Calculated properties

Ni4Ga3Ge (R3) / GGA-PBEsol / ρ(300 K) for 8 nm × 8 nm wire: 24.8 micro-ohm cm